The neutral S(Se) defect (site 3 of 3) in Pt3TeS2Se3 in Cm (27-atom supercell) was studied in r2SCAN+D3(BJ), where its mean outward displacement of first-shell atoms from the defect site equals -0.024 Å and its maximum change in position of a host atom equals 0.034 Å.
Within r2SCAN+rVV10, the Fe(Mo) defect in MoO3-II (1 out of 8) is found to have a lattice parameter a of 3.962 Å, a unit-cell edge length b of 3.677 Å, a cell parameter along the c axis of 7.104 Å, a mean distance between the dopant and its 4 nearest neighbours of 1.934 Å and a relative change in volume per atom of 2.314 %.
Within r2SCANh, Cu4CoSn2S7 in C2 (remark: not the ground state) is found to have a largest atomic spin magnetic moment of 2.443 Bohr magnetons.
Within r²SCAN, Y2IrNiAl in Imm2 is found to have a DOS near EF (about ±0.4 eV) of 0.687 states/eV per atom.
a ZrRhAg2(100) slab in I4/mmm (5.7-Å-thick slab) was studied in GGA-PBEsol, where its electron work function equals 4.48 eV.
TiRuO4 in P21/c was studied in r²SCAN, where its shortest interatomic distance d_min equals 1.926 Å.
The neutral Vac(Sb) defect (site 1 of 3) in InAl5P3Sb3 in P3m1 (48-atom supercell) was studied in HISS (remark: doubtful), where its net magnetic moment of the simulation cell (spin only) equals 0.500 Bohr magnetons and its largest atomic spin magnetic moment equals 0.052 Bohr magnetons.
Within BEEF-vdW, an ultrathin sheet of NiBi2F8 in C2/m (1 monolayer) (remark: not the ground state) is found to have a net magnetic moment μ of 0.18 μB per atom.
Within GGA-PBEsol, CsPbIBr2 in Cmc21 (remark: doubtful) is found to have a static εr of 15.4.
Within GGA-PBEsol, the Y(Mo) defect in scheelite-type SrMoO4 (12.5% Y doping) is found to have a calculated largest gap near EF of 2.792 eV and a calculated energy of the lowest unoccupied state relative to the highest occupied state of 0.348 eV.
The Fe(Co) defect (site 1 of 3) in Co7B3 in P63mc (1 out of 28) was studied in r²SCAN, where its substitution energy E_sub equals -0.08 eV.
Within HSE, AlGa4NP4 in P1 is found to have an average Ga nearest-neighbor distance of 2.092 Å.
Within r²SCAN, Sc3Se2S2 in P-1 is found to have a mean atomic volume of 21.4 Å^3/atom.
Within GGA-PBEsol, halite (NaCl) is found to have an orientationally averaged electronic relative permittivity εr,∞ of 2.569, a polarization-averaged long-wavelength refractive index of 1.603 and a birefringence (ne − no) of 0.000. In the lab, it shows an electronic permittivity of 2.32 (squared refractive index extrapolated from visible to infinite wavelength) and a refractive index of 1.5 (visible).
A (100) slab of ZrCoPt2 (film thickness ca. 8 Å, Miller indices {110} in the underlying tetragonal lattice, Ir substitution at the outermost Co positions) was studied in GGA-PBEsol, where its electron work function equals 4.41 eV.
an AgAl(100) slab in P4/mmm (12.8-Å-thick slab) was studied in GGA-PBEsol, where its surface formation energy equals 1.10 J m⁻².